Calculated properties

Q: What does DFT-r2SCAN give for LaCd2SbO6 (P-1)?
A: The electron effective mass m* is 0.31 m_0.